{"compound": "methylated silica glass (SiCOH) with equal numbers of methyl groups and Si atoms (simulation cell Si22C22O33H66)", "system": "reaction Si-O + H2O → Si-OH + H-O of one molecule with one Si-O bond, at one 1.65 Å bond picked for a low transition state and for a low product, with the attacked Si bonded to 3 O and 1 C, and the leaving O to 2 Si at an angle of 128° to the bond, with the molecule beside it, before it reacts", "method": "r2SCAN+rVV10", "remark": "the glass is a bond-switching model", "distance between the attacked Si and the leaving O [angstrom]": 1.64, "d(Si–O) between the attacked atom and the O from the molecule [angstrom]": 3.96, "distance d(O–H) between the molecule's O and the H being transferred [angstrom]": 0.97, "distance between the leaving O and the transferred H [angstrom]": 3.51}